{"compound": "reaction TiCp2* → Ti(Cp)* + (Cp)* on Al-terminated Al3Ti(110)", "method": "harmonic transition-state theory on RPBE//rev-vdW-DF2", "remark": "a bond is so stretched that an adsorbate may be little more than its pieces", "log10 of the forward rate constant in s⁻¹ (200 °C)": 12.6, "log10 of the forward rate constant in s⁻¹ (300 °C)": 12.6, "log10 of the forward rate constant in s⁻¹ (400 °C)": 12.6}